We ran r2SCAN+U on Mn2SrO4 (Pbcm) and found that its net magnetic moment is 0.00 μB per atom.